Crystal  Symmetry  System  Method  Result
monoclinic Cu3POSe3(001) surface  No. 8  terminated by a half-occupied layer of Cu, with Se beneath, from the bulk band edges  r2SCAN meta-GGA  ionization potential 4.50 eV
BaSrAg2Se2F2  P4mm  (100) surface, ending in SrAgSeF over BaAgSeF, from the bulk band edges  r2SCAN meta-GGA  ionization potential 4.59 eV
sapphire (Al2O3)  -  (Mg_Al–Zn_Al) defect complex  r2SCAN meta-GGA  binding energy (positive if they attract) (Mg_Al(0) + Zn_Al(+1) → Mg_Al–Zn_Al(+1)) 0.13 eV; binding energy (positive if they attract) (Mg_Al(0) + Zn_Al(0) → Mg_Al–Zn_Al(0)) 0.46 eV; binding energy (positive if they attract) (Mg_Al(-1) + Zn_Al(0) → Mg_Al–Zn_Al(-1)) 0.10 eV; binding energy (positive if they attract) (Mg_Al(-1) + Zn_Al(-1) → Mg_Al–Zn_Al(-2)) -0.46 eV
orthorhombic Ca2BiO2(AsO4)  No. 36  Sn_Bi defect  r2SCAN with HSE06 band edges  zero phonon line (hole capture at charge -1) 2.39 eV; relaxation energy (hole capture at charge -1) 1.06 eV; mean phonon energy (hole capture at charge -1) 51 meV; lower bound on the Huang Rhys factor (hole capture at charge -1) 20.7; classical barrier to nonradiative capture (hole capture at charge -1) 0.42 eV; emission peak if radiative (hole capture at charge -1) 1.33 eV